First-principles data

Within HSE06, on the structure from r2SCAN+U, monoclinic CuCo<sub>2</sub>SiO<sub>5</sub> (space group #12) is found to have a high-frequency dielectric constant of 3.52.
Within r2SCANh, orthorhombic Cu<sub>2</sub>ZnGeSe<sub>2</sub>S<sub>2</sub> (space group #31) is found to have a high-frequency dielectric constant of 7.45, a frequency of the lowest-lying optic mode at the zone centre of 58 cm⁻¹ and a top of the phonon spectrum at Γ with the LO–TO correction applied of 390 cm⁻¹.
cubic ordered In<sub>0.875</sub>Al<sub>0.125</sub>As (space group #216) was studied in r²SCAN, where its high-frequency dielectric constant equals 11.97.
Within B3LYP, Al5O6(BO3) (space group Cmc21) is found to have a high-frequency dielectric constant of 2.52, a frequency of the lowest-lying optic mode at the zone centre of 120 cm⁻¹ and a top of the phonon spectrum at Γ with the LO–TO correction applied of 1423 cm⁻¹.
Within HSE06, on the structure from r2SCAN+U, Ba2CuGe2O7 (space group P-421m) is found to have a high-frequency dielectric constant of 3.10.
Ruddlesden-Popper Ba<sub>2</sub>SnO<sub>4</sub> (space group #139) was studied in HSE, where its high-frequency dielectric constant equals 3.81, its frequency of the lowest-lying optic mode at the zone centre equals 87 cm⁻¹ and its top of the phonon spectrum at Γ with the LO–TO correction applied equals 668 cm⁻¹.
Within r²SCAN, CdAl4As4S (space group R3m) is found to have a high-frequency dielectric constant of 7.67, a frequency of the lowest-lying optic mode at the zone centre of 42 cm⁻¹ and a top of the phonon spectrum at Γ with the LO–TO correction applied of 474 cm⁻¹.
Within r²SCAN, Cs2HgGeTe4 (space group I-42m) is found to have a high-frequency dielectric constant of 6.82.
Within r2SCANh, tetragonal AgGaGeSe<sub>4</sub> (space group #82) is found to have a high-frequency dielectric constant of 6.93, a frequency of the lowest-lying optic mode at the zone centre of 49 cm⁻¹ and a top of the phonon spectrum at Γ with the LO–TO correction applied of 294 cm⁻¹.
orthorhombic Ba<sub>2</sub>Nb<sub>2</sub>TeO<sub>10</sub> (space group #61) was studied in r2SCANh, where its high-frequency dielectric constant equals 3.66, its frequency of the lowest-lying optic mode at the zone centre equals 43 cm⁻¹ and its top of the phonon spectrum at Γ with the LO–TO correction applied equals 905 cm⁻¹.
Within r²SCAN, BaBAsO5 (space group P3121) is found to have a high-frequency dielectric constant of 2.94, a frequency of the lowest-lying optic mode at the zone centre of 55 cm⁻¹ and a top of the phonon spectrum at Γ with the LO–TO correction applied of 1120 cm⁻¹.
triclinic MgV<sub>4</sub>O<sub>10</sub> (space group #2) was studied in HSE06, on the structure from r2SCAN+U, where its high-frequency dielectric constant equals 4.54.
Within HSE06, on the structure from r2SCAN, orthorhombic Co<sub>2</sub>Ge<sub>3</sub>O<sub>8</sub> (space group #31) is found to have a high-frequency dielectric constant of 3.77.
Within HSE, BaLa2ZnO5 (space group I4/mcm) is found to have a high-frequency dielectric constant of 4.16, a frequency of the lowest-lying optic mode at the zone centre of 62 cm⁻¹ and a top of the phonon spectrum at Γ with the LO–TO correction applied of 636 cm⁻¹.
Within r²SCAN, rhombohedral MgHfO<sub>3</sub> (space group #161) is found to have a high-frequency dielectric constant of 3.84, a frequency of the lowest-lying optic mode at the zone centre of 160 cm⁻¹, a top of the phonon spectrum at Γ with the LO–TO correction applied of 762 cm⁻¹ and a mean wavenumber of the polar vibrational modes of 277 cm⁻¹.
Within HSE, calcite-type AlBO<sub>3</sub> is found to have a high-frequency dielectric constant of 3.01, a frequency of the lowest-lying optic mode at the zone centre of 319 cm⁻¹ and a top of the phonon spectrum at Γ with the LO–TO correction applied of 1472 cm⁻¹.
monoclinic Na<sub>3</sub>Co<sub>2</sub>AlO<sub>6</sub> (space group #12) was studied in r2SCAN+U, where its high-frequency dielectric constant equals 4.10, its frequency of the lowest-lying optic mode at the zone centre equals 205 cm⁻¹, its top of the phonon spectrum at Γ with the LO–TO correction applied equals 700 cm⁻¹, its lowest polar phonon frequency equals 205 cm⁻¹ and its zero-frequency birefringence equals 0.695.
Within r2SCANh, orthorhombic Ba<sub>3</sub>GeO<sub>4</sub> (space group #31) is found to have a high-frequency dielectric constant of 3.97, a frequency of the lowest-lying optic mode at the zone centre of -62 cm⁻¹ and a top of the phonon spectrum at Γ with the LO–TO correction applied of 677 cm⁻¹.
Within r2SCANh, tetragonal AgMg<sub>2</sub>GaS<sub>4</sub> (space group #121) is found to have a high-frequency dielectric constant of 4.58, a frequency of the lowest-lying optic mode at the zone centre of 62 cm⁻¹ and a top of the phonon spectrum at Γ with the LO–TO correction applied of 416 cm⁻¹.
α-Zn<sub>2</sub>V<sub>2</sub>O<sub>7</sub> (space group #15) was studied in r²SCAN, where its high-frequency dielectric constant equals 4.15, its frequency of the lowest-lying optic mode at the zone centre equals 73 cm⁻¹, its top of the phonon spectrum at Γ with the LO–TO correction applied equals 997 cm⁻¹ and its mean wavenumber of the polar vibrational modes equals 245 cm⁻¹.
orthorhombic ScSbS<sub>3</sub> (space group #62) was studied in r²SCAN, where its high-frequency dielectric constant equals 8.09.
Within r2SCANh, chalcopyrite BeSnAs<sub>2</sub> is found to have a high-frequency dielectric constant of 10.68, a frequency of the lowest-lying optic mode at the zone centre of 86 cm⁻¹ and a top of the phonon spectrum at Γ with the LO–TO correction applied of 531 cm⁻¹.
Within r2SCAN0, triclinic Sr<sub>3</sub>Ga<sub>4</sub>O<sub>9</sub> (space group #2) is found to have a high-frequency dielectric constant of 2.88, a frequency of the lowest-lying optic mode at the zone centre of 64 cm⁻¹ and a top of the phonon spectrum at Γ with the LO–TO correction applied of 802 cm⁻¹.
orthorhombic SrCeO<sub>3</sub> was studied in GGA-PBEsol, where its high-frequency dielectric constant equals 5.24, its frequency of the lowest-lying optic mode at the zone centre equals 72 cm⁻¹, its top of the phonon spectrum at Γ with the LO–TO correction applied equals 646 cm⁻¹ and its mean wavenumber of the polar vibrational modes equals 130 cm⁻¹.